Computed values

Q: What does r2SCAN on HSE06 geometries give for interstitial Mn in diamond-cubic Ge in Fd-3m (at the measured lattice, charge +2, spin 5/2, about Td symmetry, nucleus: Ge with 4 Ge at 2.44 to 2.45 Å, 4.71 Å from the atom with the most spin, mean of 12 alike) (remark: the isotropic part lacks core polarization)?
A: The isotropic hyperfine coupling A_iso of the ⁷³Ge nucleus is -0.83 MHz and the ⁷³Ge axial hyperfine parameter b (defined by A∥ = a + 2b) is -0.08 MHz.